Computed values

* corundum-type In2O3: HSE06@PBE calculated E_gap 2.40 eV; vs expt.: optical gap = 3.7 eV (corundum (α))